Calculated properties

When ScCo$_3$Ge$_2$ (P6/mmm) is calculated with DFT-r2SCAN, the states at the Fermi level per eV per atom of its element (Sc 3d) is 0.34, the states at the Fermi level per eV per atom of its element (Co 3d) is 0.58, the states at the Fermi level per eV per atom of its element (Ge 4s) is 0.019 and the states at the Fermi level per eV per atom of its element (Ge 4p) is 0.19.
We ran DFT-r2SCAN on Ca$_4$Ga$_2$Al (R-3m) and found that its width of hyperbolic range is 0.00 eV and its mean interband ε2 from 800 to 2500 nm is 31.
We ran DFT-r2SCAN on MnRhIr$_4$ (C2/m) and found that its states at Fermi level with spin-orbit coupling is 0.89 per eV per atom and its cohesive energy with spin-orbit coupling is 5.84 eV/atom.
We ran r²SCAN+U on AgCuCrF6 (C2/c) and found that its mean Bader charge (Ag) is 0.86 e, its mean Bader charge (Cu) is 1.44 e, its mean Bader charge (Cr) is 2.05 e and its mean Bader charge (F) is -0.72 e.